- first transition state for Mo–O bond cleavage in MoO2(OH)-OMoO2OH (MoO3 cluster model) by HF in water, 4 further explicit waters, etchant at 1 mol/L, a path on which the metal first binds the new group; at this point: Mo-F forms and H transfer: B3LYP-D4/C-PCM molybdenum–oxygen separation along the bond to the leaving group 1.837 Å, imaginary frequency magnitude 57 1/cm, interatomic distance r(Mo-F) for the developing bond 2.608 Å, bond angle between the attacking and departing groups 75 degrees
- first intermediate (IM1) of the aqueous MoO2(OH)-OMoO2OH + H3PO4 reaction (Mo–O cleavage, MoO3 cluster model), 4 further explicit waters, etchant at 1 mol/L, a path on which the metal first binds the new group; at this point: with the bond whole and a new group other than water on the metal: B3LYP-D4/C-PCM molybdenum–oxygen separation along the bond to the leaving group 1.943 Å